| compound | space group | case | method | remark | energy of substitution [eV] |
|---|---|---|---|---|---|
| Ga3 Ir4 V1 | C2/m, No. 12 | mercury substituting for gallium (Hg_Ga) (next to 8 Ir and 4 V), 1 in 12 | OFR2 | doubtful: it includes the strain energy of another functional's geometry | 2.25 |